Simulation summary

Calculations on the 24 In atoms in amorphous InGaZnO4 generated with a cooling rate of 3 K/ps (defect-free, quenched sample 3) with r²SCAN with semicore states (remark: such values missed their lab check, which had only other elements; a learned potential made the glass) yield a mean abs(C_Q) of In-115 over all sites of 220 MHz, an average magnitude of C_Q(¹¹⁵In) for the 9 In atoms bonded to 5 O of 221 MHz and an average magnitude of C_Q(¹¹⁵In) for the 14 In atoms bonded to 6 O of 212 MHz. With transition-state theory on ωB97M-V//r²SCAN+rVV10, we obtain for the reaction Al(CH3)3(g) → Al(CH3)2* + CH3* (dissociative adsorption; Al(CH3)2 goes to the As atom and CH3 to the Ga atom) at two bonded surface atoms (bare Ga and bare As) on bare GaAs(110) surface (1.35 nm² cell) (remark: r2SCAN+rVV10 missed its lab check on barriers) a log10 of the number of barrier crossings per second per free site from the gas at 1 Torr, 700 °C of 4.5, a log10 k_ads→TS (k in s⁻¹) at 400 °C of 11.3, a log10 k_ads→TS (k in s⁻¹) at 550 °C of 11.5 and a log10 k_ads→TS (k in s⁻¹) at 700 °C of 11.7.